Q: What does PET-MAD-S 1.6 (machine-learned potential) give for GaTiZn in P6$_3$/mmc, #194?
A: The lowest optical phonon at the zone centre (negative if imaginary) is -55.42 cm⁻¹.

Q: What does MACE-MPA-0 (machine-learned potential) give for AgGaSTe in Cc?
A: The lowest optical phonon at the zone centre (negative if imaginary) is 33.79 cm⁻¹.

Q: What does PET-OMat-S (machine-learned potential) give for AlCaGa$_3$ in I4mm, #107?
A: The lowest optical phonon at the zone centre (negative if imaginary) is 34.09 cm⁻¹.

Task: estimate the PET-OMat-S (machine-learned potential) result for Mn3Ni in I4/mmm.
Answer: lowest optical phonon at the zone centre (negative if imaginary) 195.7 cm⁻¹